Computed values

orthorhombic Cu₃SiS₄ in Pmn2₁
functional: r2SCAN
C44: 28.8 GPa
C55: 30.5 GPa
C66: 28.7 GPa

monoclinic SrO₂ in C2/c
functional: r2SCAN
C46: -5.2 GPa

C10H12N2NiO6S2 in P-1
functional: r²SCAN+rVV10
C45: -6.9 GPa
C46: -2.0 GPa
C56: 1.2 GPa

orthorhombic Na₂PbO₂ in Pbcn
functional: r2SCAN
C11: 45.2 GPa
C12: 12.0 GPa
C13: 11.7 GPa
C22: 82.5 GPa
C23: 31.6 GPa
C33: 84.4 GPa

triclinic C₃H₉Li₂NO₇S in P1̄
functional: r²SCAN+rVV10
C45: 0.9 GPa
C46: -2.1 GPa
C56: 6.3 GPa

tetragonal TiMoN₂ in P4/mmm
functional: r2SCAN
C11: 439 GPa
C12: 300 GPa
C13: 117 GPa
C33: 646 GPa
C44: 93.4 GPa
C66: 274 GPa

cubic Cu₂HfGa in Fm3̄m
functional: r2SCAN
C11: 182 GPa
C12: 133 GPa
C44: 67.5 GPa

orthorhombic TiCuP in Pnma
functional: r2SCAN
C11: 287 GPa
C12: 116 GPa
C13: 104 GPa
C22: 280 GPa
C23: 120 GPa
C33: 258 GPa